compound	symmetry	system	experiment	theory	remark	result
GaO4Sb	P1, no. 1	-	-	HSE	-	calculated electronic band gap 2.13 eV
CdNRhSr2	P4/mmm, no. 123	-	-	PBEsol+DMFT	-	largest screened d-shell local moment in the paramagnetic phase 0.016 μ_B; highest instantaneous on-site magnetic moment of the d electrons 1.145 μ_B; quasiparticle mass enhancement 1.032
MnPt6Sc4Ti	P-3m1, no. 164	-	-	PET-OMat-S (machine-learned potential)	-	formation energy per atom -0.99 eV/atom
N7Nb2Ti3V2	R3m, no. 160	-	-	PET-MAD-S 1.6 (machine-learned potential)	-	cell volume per atom 9.6 Å³/atom
Al4As4GaSb	Imm2, no. 44	-	-	GFN1-xTB (tight binding)	-	cell volume per atom 22.9 Å³/atom
Pd3Ag2Bi	Cmmm	-	-	OFR2	-	formation energy per atom -0.13 eV/atom
Cd3BeS4	R-3m	-	-	GGA-PBEsol	doubtful: the gap is so narrow that the bands may be inverted	m_e* 0.27 m₀
Fe5Zn4Si	P4/mmm	-	-	PBEsol+DMFT	-	largest screened d-shell local moment in the paramagnetic phase 1.938 μ_B; highest instantaneous on-site magnetic moment of the d electrons 2.343 μ_B
KO3Ta	Pm-3m, no. 221	-	electron mass = 0.5 m_e (density-of-states, degenerate n-type, Schottky barrier tunnelling)	vdW-DF3-opt1	-	m_e* 0.39 m₀
In6S7	P2_1/m, no. 11	-2.25% isotropic strain within the (010) plane	-	PET-OMat-S (machine-learned potential)	-	strain energy 5.429 meV per atom; mean in-plane normal stress in the tension-positive convention -1.655 GPa
Fe2NbZr2	Immm, no. 71	-	-	PET-OMat-S (machine-learned potential)	-	bulk modulus 145 GPa
Au4Cu3	I4/mmm, no. 139	-	-	HSE	doubtful: it relaxed to a cell whose proportions differ from the given one's by over 8%	cell volume per atom 15.2 Å³/atom
CoNiPtSi3	Pmm2, no. 25	+0.5% isotropic strain within the (100) plane	-	PET-OMat-S (machine-learned potential)	doubtful: it relaxed to a cell whose proportions differ from the given one's by over 8%	cell volume per atom 13.8 Å³/atom
Ba2GeO4	Ama2	-	-	MACE-MPA-0 (machine-learned potential)	without LO-TO splitting	ω_max(Γ) 691 cm^-1
Hf5Se4	I4/m	on the lattice of Ti5Se4	-	r²SCAN	-	DOS within ~0.2 eV of E_F 0.445 states/eV per atom
HfTi2Cu	P4/mmm	-	-	GGA-PBEsol	-	Debye temperature Θ_D from the average sound velocity 327.7 K